PuSe$_2$Br$_2$ [P$\bar{1}$] by r2SCAN+rVV10 -> 6d-projected electron count per Pu site in the occupied bands 2.3, 5f-projected electron count per Pu site in the occupied bands 5.1, occupied Pu 5f band center relative to the valence band maximum -1.32 eV, 4p-projected electron count per Se site in the occupied bands 4.1, occupied Se 4p band center relative to the valence band maximum -2.35 eV, 4p-projected electron count per Br site in the occupied bands 5.2